We ran PBEsol, quasi-harmonic to first order on AuAl9 (space group Cmcm) and found that its orientationally averaged linear TEC α at room temperature (GGA-PBEsol) is 17.5 ×10⁻⁶ K⁻¹, its PBEsol mean coefficient of linear thermal expansion (CLTE) between 300 and 1000 K is 18.7 ×10⁻⁶ K⁻¹, its mode-averaged Grüneisen parameter at room temperature calculated with the PBEsol functional is 1.98 and its isochoric thermal pressure coefficient at room temperature calculated with the PBEsol functional is 4.47 MPa/K. When hexagonal Al1 Cu1 Y1 (space group P-62m, no. 189) is calculated with PBEsol, quasi-harmonic to first order, the orientationally averaged linear TEC α at room temperature (GGA-PBEsol) is 12.5 ×10⁻⁶ K⁻¹, the PBEsol mean coefficient of linear thermal expansion (CLTE) between 300 and 1000 K is 13.1 ×10⁻⁶ K⁻¹, the mode-averaged Grüneisen parameter at room temperature calculated with the PBEsol functional is 1.56 and the isochoric thermal pressure coefficient at room temperature calculated with the PBEsol functional is 3.32 MPa/K. We ran PBEsol, quasi-harmonic to first order on CaPdH2 (space group P4/mmm) and found that its orientationally averaged linear TEC α at room temperature (GGA-PBEsol) is 14.2 ×10⁻⁶ K⁻¹, its PBEsol mean coefficient of linear thermal expansion (CLTE) between 300 and 1000 K is 18.3 ×10⁻⁶ K⁻¹ and its mode-averaged Grüneisen parameter at room temperature calculated with the PBEsol functional is 1.33. We ran PBEsol, quasi-harmonic to first order on tetragonal Hg5 Mg3 Zr1 (space group I4mm, no. 107) and found that its orientationally averaged linear TEC α at room temperature (GGA-PBEsol) is 22.4 ×10⁻⁶ K⁻¹, its mode-averaged Grüneisen parameter at room temperature calculated with the PBEsol functional is 2.25 and its isochoric thermal pressure coefficient at room temperature calculated with the PBEsol functional is 4.46 MPa/K.